Simulation summary

Task: estimate the transition-state theory on r2SCAN+rVV10 result for the reaction O-H* + Hf(NO3)4 → O-Hf(NO3)3* + HNO3 at a full inhibitor layer of aniline (bound by aniline + OH* → C6H6N* + H2O; 4.2 per nm²), less one molecule per cell, on amorphous HfO2 surface with an OH density of 6.7 nm⁻² (1.19 nm² surface unit cell, gas-phase pressure of 10 Pa) (remark: not checked against measurements; from a constrained structure, not a true saddle; one patch of a glass that a learned potential made; with estimated vibrations).
Answer: Arrhenius activation energy of the reaction from the adsorbed state at 250 °C 0.42 eV, lg(A/s⁻¹) for the forward reaction of the adsorbed reactant, T = 250 °C 10.1, log10(k/s⁻¹) from the adsorbed state at 250 °C 6.0 and base-10 logarithm of the reactive sticking coefficient, 250 °C -4.8